r²SCAN+rVV10 on rev-vdW-DF2 geometries run on bare Pt(111), ordered monolayer of the phosphonic acid C11H25O4P (R-PO(OH)2 → RPO3H* + ½ H2, R = 11-hydroxyundecyl) (remark: not checked against measurements; a small difference, which magnifies errors) finished: ΔE_rxn per additional molecule for a coverage change from 3.75 to 4.28 nm⁻² (exothermic if negative) = -1.7 eV
BEEF-vdW on rev-vdW-DF2 geometries run on clean wurtzite ZnO(10-10), ordered monolayer of the carboxylic acid C12H25NO2 (R-COOH → RCOO* + H*, R = 11-aminoundecyl, H* on a surface anion) (remark: not checked against measurements; a small difference, which magnifies errors) finished: ΔE_rxn per additional molecule for a coverage change from 2.98 to 3.98 nm⁻² (exothermic if negative) = -1.0 eV, ΔE_rxn per additional molecule for a coverage change from 3.98 to 4.47 nm⁻² (exothermic if negative) = -4.1 eV
optB88-vdW on rev-vdW-DF2 geometries run on uncoated hexagonal La₂O₃ (0001), ordered monolayer of the thiol C8H18S (R-SH → RS* + H*, R = octyl, H* on a surface anion) (remark: not checked against measurements; a small difference, which magnifies errors; at one density or more, includes a rearrangement of the surface) finished: ΔE_rxn per additional molecule for a coverage change from 2.99 to 3.74 nm⁻² (exothermic if negative) = -3.5 eV, ΔE_rxn per additional molecule for a coverage change from 3.74 to 4.99 nm⁻² (exothermic if negative) = 0.0 eV
r²SCAN+rVV10 on rev-vdW-DF2 geometries run on clean Ta(110), ordered monolayer of the thiol C7H8S (R-SH → RS* + ½ H2, R = benzyl) (remark: not checked against measurements; a small difference, which magnifies errors; at one density or more, a packing with broken molecules is lower, so the layer may not last; at one density or more, a ring has leant over, and binds through its carbons) finished: ΔE_rxn per additional molecule for a coverage change from 3.72 to 4.35 nm⁻² (exothermic if negative) = -0.2 eV